r2SCAN run on HgMn6Se7 in I-4m2 finished: net spin moment = 2.1 μ_B/atom
LDA run on FePd2Au in P4/mmm, spins parallel finished: net spin moment = 0.9 μ_B/atom
HSE06 run on TaTi3O8 in R-3, no. 148 finished: net spin moment = 0.1 μ_B/atom
r2SCAN run on GdScCu4 in Pmma finished: net spin moment = 1.2 μ_B/atom
HISS run on TmCd3 in Pm-3m, no. 221 finished: net spin moment = 0.3 μ_B/atom
PBEsol run on MnNiSn in P63/mmc, on the lattice of MnNiGe finished: net spin moment = 0.8 μ_B/atom
HSE06 run on Mn5Ga2Ge in I-4m2, no. 119, ε_biax = +2% in the (001) plane, all other strains zero (remark: not the ground state) finished: net spin moment = 0.0 μ_B/atom
LDA run on LaCo in P63/mmc, -0.5% biaxial strain in the (0001) plane (remark: doubtful) finished: net spin moment = 0.2 μ_B/atom
r2SCAN run on CsReCl6 in R-3m, no. 166, pressurized to 1 GPa finished: net spin moment = 0.2 μ_B/atom
MS1 run on Mn2CuPdNi2 in P4/mmm, no. 123, pressurized to 4 GPa finished: net spin moment = 1.6 μ_B/atom
r2SCAN+SOC run on PrCuO3 in R-3c, no. 167 finished: net spin moment = 0.4 μ_B/atom
PBEsol run on NpCuPO in P4/nmm, no. 129, ε_[001] = +0.8%, uniaxial finished: net spin moment = 0.8 μ_B/atom